First-principles data

Formula	Space group	Case	Functional	Work function Φ [eV]
orthorhombic RuHfSi	Pnma, orthorhombic	(010) surface, slab thickness = 6.1 Å	r2SCAN+SOC	4.46
triclinic Ca3Sr2Ba2	P-1, triclinic	(010) surface, slab thickness = 17.0 Å	r2SCAN meta-GGA	2.66
Mo2Ni	I4/mcm	(101) surface, 5.5 Å film	DFT (PBEsol)	4.63
orthorhombic Au4Pd3Y	Immm, orthorhombic	(100) surface, slab thickness = 5.9 Å	r2SCAN meta-GGA	4.62
trigonal Sn2PdPt3La2	P3m1, trigonal	(11-20) surface, slab thickness = 4.6 Å	r2SCAN meta-GGA	3.17
hexagonal RuSc6P2	P-62m, hexagonal	(10-10) surface, slab thickness = 18.5 Å	DFT-LDA	3.08
TiHfSSe3	-	neutral S monovacancy in a sheet, 36-atom supercell	DFT-LDA	5.44
PdPt8	-	(110)-oriented slab, ~12 Å thick ({100} of the parent cubic lattice), outermost Pt replaced by Ru	DFT (PBEsol)	5.28